Simulation summary

Calculations on a free-standing (101) slab of tetragonal (P42/nmc) HfO2 with 6 cation layers (indexed to lattice parameters 3.6, 3.6 and 5.2 Å, clean slab, each 45 Å² surface cell containing 1 O vacancy and 1 Ca on outermost-layer Hf sites) with r2SCAN on r2SCAN+rVV10 geometries (remark: the same calculation in r2SCAN+rVV10 missed its lab check; includes the doped film's leaving its phase; the doped film is only metastable with the dopants in the middle) yield a segregation energy from the film's middle (negative if favorable) of -2.449 eV per Ca.
With r2SCAN on r2SCAN+rVV10 geometries, we obtain for an unsupported (100) nanosheet of 7 cation layers taken from cubic rock-salt MgO (Fm-3m) (3×3 cell, bare, doped with 1 Ca for Mg per 79 Å² cell, dopants in the second cation layer) (remark: the same calculation in r2SCAN+rVV10 missed its lab check) a segregation energy from the film's middle (negative if favorable) of -0.052 eV per Ca.